| compound | symmetry | method | average distance between O and its 2 nearest neighbours [Å] | average distance between S and its 2 nearest neighbours [Å] |
|---|---|---|---|---|
| MgCd2ZnS3O | Pm, no. 6 | PBE | 2.039 | 2.399 |
| Ca2Ir2SO5 | Cm, no. 8 | PBE | 2.089 | 2.232 |